## D03 WTa3
r²SCAN+SOC results
volume: 17.4 Å³ per atom

## tetragonal cesium strontium chloride, (100) slab, 7.8 Å film
PBEsol+D4+SOC results
ionization potential: 6.78 eV

## Ga3ZnY4 (#44), (010) slab, 10.7 Å film
DFT-PBEsol results
work function: 3.44 eV

## CdKSbCl6 (#149), neutral H in an interstitial position, 27-atom cell, from the pure elements
SOGGA11 results
remark: doubtful: it includes the strain energy of another functional's geometry
formation energy: 2.45 eV